crystal  space group  method  remark  net magnetic moment μ [μB/atom]  measured
rhombohedral F6NiPt  R-3  r2SCAN+U  -  0.2  saturation moment per atom 0.136 μB (LiSbF6 type, 4.2 K, magnetization vs 1/H)
orthorhombic Eu2HfO4  Cmce  r2SCAN meta-GGA  -  2.0  -
hexagonal PdSn  P-6m2  r2SCAN meta-GGA  -  0.0  -
hexagonal B4Os3Sc  P6_3/m  r2SCAN meta-GGA  -  0.0  -
TeO2  P21/c  r2SCAN meta-GGA  -  0.0  -
tetragonal Fe7Pd5  P4/mmm  r2SCAN meta-GGA  -  1.9  -
TlAuS3  C2/c  r2SCAN+rVV10  -  0.0  -
trigonal Mg2Sb2Sr  P-3m1  r2SCAN+rVV10  -  0.0  -
triclinic Ca4Co3O9  P1  r2SCAN+U  the magnetic order is undecided  0.0  -
Br  Cmce  r2SCAN+rVV10  -  0.0  -
trigonal dipotassium sulfite  P-3m1  r2SCAN meta-GGA  -  0.0  -
hexagonal KTeTl  P6_3/mmc  r2SCAN meta-GGA  -  0.0  -